Within rev-vdW-DF2, one Pt atom on free-standing pristine monolayer 1H-NbS2 (at its deepest site) is found to have a vertical distance from the sheet midplane of 1.55 Å, a q_Bader(Pt) of -0.22 e, a Hirshfeld spin moment of Pt of 0.00 μ_B, a total magnetic moment of 0 μ_B, a shortest Pt-S distance of 2.27 Å and a shortest Pt-Nb distance of 2.47 Å.
one Re atom on free-standing pristine monolayer 1H-MoTe2 (where it lands) was studied in r2SCAN+rVV10 (remark: this method missed its lab check), where its vertical distance from the sheet midplane equals 2.74 Å.
an isolated Cr atom on suspended single-layer h-BN with a V_B defect whose 3 nearest-neighbour atoms are replaced by O (where it lands) was studied in r2SCAN+rVV10 (remark: this method missed its lab check), where its vertical distance from the sheet midplane equals 1.92 Å.
single titanium atom on free-standing graphene with a four-atom vacancy centred on one C with its three neighbours, its 6 edge atoms each bonded to one H (where it lands) was studied in r2SCAN+rVV10 (remark: this method missed its lab check), where its vertical distance from the sheet midplane equals 1.25 Å.
Cd adatom on free-standing tetravacancy graphene (missing one C and its 3 nearest neighbours) (at the transition state for passing through) was studied in r2SCAN+rVV10 (remark: the saddle is unconfirmed), where its vertical distance from the sheet midplane equals 0.84 Å, its q_Bader(Cd) equals 0.99 e, its Hirshfeld spin moment of Cd equals 0.09 μ_B, its total magnetic moment equals 0 μ_B, its shortest Cd-C distance equals 2.21 Å and its structural deformation energy of the sheet equals 1.91 eV.
Within r2SCAN+rVV10, one Ti atom on free-standing monolayer 1T-PtS2 with two S vacancies, one in each face and as close as they can be (where it lands) (remark: this method missed its lab check) is found to have a vertical distance from the sheet midplane of 1.26 Å.
one Ar atom on suspended graphene with a hexagonal hexavacancy whose 6 edge carbons are substituted with N (in its physisorption well) was studied in r2SCAN+rVV10, where its distance d from the membrane midplane equals 2.14 Å, its in-plane distance from the defect centre equals 0.04 Å, its q_Bader(Ar) equals -0.01 e, its closest Ar···N contact distance between guest and sheet equals 3.53 Å, its maximum atomic displacement in the sheet equals 0.01 Å and its total spin magnetic moment equals 0.00 μ_B.
single Na atom on unsupported graphene with a six-carbon hole (one ring) functionalized with F, one per rim atom on all 6 rim atoms (at the transition state for passing through) was studied in r2SCAN+rVV10, where its vertical distance from the sheet midplane equals 0.00 Å, its q_Bader(Na) equals 0.90 e, its Hirshfeld spin moment of Na equals 0.00 μ_B, its total magnetic moment equals 0 μ_B, its shortest Na-F distance equals 2.04 Å and its structural deformation energy of the sheet equals 0.54 eV.